Calculated properties

When alpha-WO<sub>3</sub> (P4/ncc, No. 130) is calculated with PET-MAD-S 1.6 (machine-learned potential), the total energy with respect to the Pbcm structure is 4.02 meV atom⁻¹.